First-principles data

Compound, Space group, System, Functional, Remark, Result
tetragonal K2NiBr5, P4/mmm, "point defect S_Br (5-fold site), 1 out of 20", r²SCAN+rVV10, "doubtful: the cells may differ in a second way, such as a distortion that only some of them made, so their differences needn't come from the stated change", average DOS within approximately ±0.4 eV of the Fermi level 0.252 states/eV per atom; spin polarisation in the vicinity of the Fermi level 12.01 %; total spin magnetic moment of the cell 3.073 μ_B; largest atomic spin magnetic moment 1.171 μ_B
tetragonal NbRuRhAl, P4mm, "(110) face, slab thickness = 6.3 Å", r2SCAN, -, E_surf 2.18 J/m2
trigonal ScAl5N6, P3m1, "point defect Ge_Al (site 1 of 5), 1 out of 20", HSE06, -, lattice parameter a 3.155 Å; length of lattice vector c 15.40 Å; avg. dopant–NN distance (4 neighbors) 1.882 Å; change in average atomic volume 0.649 %
cubic TiAuZn2, F-43m, -, BEEF-vdW, doubtful: it includes the strain energy of another functional's geometry, formation energy -0.19 eV/atom
orthorhombic Fr2Te3, Cmc2_1, "(110) face, slab thickness = 6.9 Å", HSE12, -, EA 2.30 eV
tetragonal MnAu4Al2, I4/mmm, "neutral point defect V_Mn, 28-atom supercell", PBEsol, -, average outward relaxation of the first-neighbor shell around the defect -0.038 Å; maximum host-atom displacement Δr_max 0.057 Å
FeCo4Pt, -, "(10-10) surface slab, thickness ~10 Å, Pd replacing the outermost Co atoms", PBEsol, -, average DOS within approximately ±0.2 eV of the Fermi level 0.798 states/eV per atom; spin polarisation in the vicinity of the Fermi level -53.51 %; largest atomic spin magnetic moment 2.939 μ_B
rhombohedral KUF6, R-3, "(11-20) face, slab thickness = 11.5 Å", LDA+U, -, calculated E_gap 3.63 eV
Ca5Al4, C2/m, "Cd substituting for Al (next to 1 Al), 1 in 16", r2SCAN, -, energy of substitution -0.12 eV
orthorhombic Sc3GeS2, Immm, "(001) face, slab thickness = 22.3 Å", r2SCAN, -, average nearest-neighbour interatomic distance 2.630 Å; separation of the film's two opposite outermost atomic planes 20.81 Å; shortest interatomic contact 2.549 Å
tetragonal RuIr8, I4/mmm, -, SevenNet-0 (machine-learned potential), -, GH 64.19 GPa; VRH Young's modulus 180.2 GPa; stiffness matrix element C11 410.5 GPa; stiffness matrix element C12 238.5 GPa; stiffness matrix element C13 281.9 GPa; stiffness matrix element C33 369.7 GPa
monoclinic Ca2AgCu2, C2/c, -, LDA, -, average DOS within approximately ±0.2 eV of the Fermi level 0.431 states/eV per atom
rhombohedral AcFBrI, R3m, -, rVV10, -, bulk modulus B 28 GPa
τ-MnAl, P4/mmm, "point defect Co_Mn, 1 out of 16", BEEF-vdW, -, average DOS within approximately ±0.4 eV of the Fermi level 0.623 states/eV per atom; spin polarisation in the vicinity of the Fermi level -43.99 %; largest atomic spin magnetic moment 2.528 μ_B
tetragonal K2NaScF6, I4/m, "(100) face, slab thickness = 8.9 Å", r²SCAN+D3(BJ), -, calculated minimum direct band gap 5.591 eV
monoclinic ordered Ta0.5Nb0.5P, Pc, "(010) face, slab thickness = 4.7 Å", PBEsol, doubtful, work function φ 4.68 eV
orthorhombic Cu2InSn, Pmc2_1, -, HSE06, -, formation energy 0.01 eV/atom
rhombohedral CaMgP2Se6, R3, "atomically thin sheet, 2-layer-thick film", HSE06+D3, -, average nearest-neighbour interatomic distance 2.321 Å; vertical height h between the lowest and highest atoms 10.50 Å; average interlayer distance d 6.994 Å
hexagonal InGaS3, P6_1, "point defect Ir_In, 1 out of 6", LDA, doubtful: it includes the strain energy of another functional's geometry, energy of substitution 1.92 eV
Hf2TiGa2, P4/mbm, -, r2SCAN, -, calculated E_gap 0.00 eV
Au4CuGa2, Pbam, -, PBEsol, -, formation energy -0.13 eV/atom
SrAu6Ge, R-3m, "(11-20) surface, 10.3 Å film", MS1, doubtful: it includes the strain energy of another functional's geometry, E_surf 0.84 J/m2
orthorhombic Zr3AlN, Cmcm, "(110) face, slab thickness = 12.8 Å", WC, -, work function φ 2.74 eV
rhombohedral ordered Sc0.6Al0.4N, R-3m, "point defect O_N (site 3 of 3), 1 out of 20", PBEsol, -, energy of substitution -2.78 eV